1. CpRh(C2H4)2/purge/H2O/purge sequence for thermal Rh ALD on Rh(100), doses: 10 Pa for 2 s then 100 Pa for 10 s, with 5 s purges: a mean-field microkinetic model on RPBE//rev-vdW-DF2 (worse than guessing on published processes) (remark: this model missed its lab check; the precursor already loosens a ligand as it lands; the model has no sink for the precursor's carbon, so any that stays limits growth; saturation is unsure, as dense layers rebuild the surface; no growth of Rh, with solid C favoured; that may be false, as this functional puts deposition too far uphill) net Rh growth per cycle (100 °C) 0.00 atoms/nm², net Rh growth per cycle (200 °C) 0.016 atoms/nm²
2. a-InGaZnO4 at a low density of 4.75 g/cm³, O atom (neighbours Zn at 1.92 Å (which has 4 O), In at 2.04 Å (4 O), In at 2.11 Å (5 O); 3.0 Å from the defect) at an O vacancy (charge 0; the missing O was bonded to 2 In and 1 Ga; nearest metals Ga at 1.6 Å, In at 1.8 Å, In at 2.4 Å, Ga at 3.4 Å and In at 3.6 Å): LAK with a full core hole on r2SCAN geometries (remark: such values missed their lab check; a learned potential made the glass) shift of the onset of the O K-edge absorption (relative to the same atom without the defect) -0.24 eV, shift of the centroid of the O K-edge absorption (relative to the same atom without the defect) -0.02 eV
3. amorphous In-Ga-Zn oxide (In:Ga:Zn = 1:4:1), O atom (bonded to 2 Ga and 2 Zn; 2.82 Å from the defect) at an O vacancy (charge 0; the missing O was bonded to 2 Ga and 1 Zn; nearest metals Ga at 1.5 Å, Ga at 1.6 Å, Zn at 2.2 Å, Zn at 3.6 Å and Zn at 3.6 Å): r²SCAN (remark: such values missed their lab check; a learned potential made the glass) quadrupole coupling C_Q of ¹⁷O 3.12 MHz, field-gradient asymmetry η 0.57
4. O-precovered W(110) (0.5 ML, 3-fold hollows, 2×1 overlayer), reaction NH3 → NH2* + H* (dissociative adsorption), 1.13 nm² surface cell: r2SCAN+rVV10 H-N distance at the transition state (a bond that the reaction breaks) 1.35 Å, lower bound on the transition state's imaginary frequency 1393 cm-1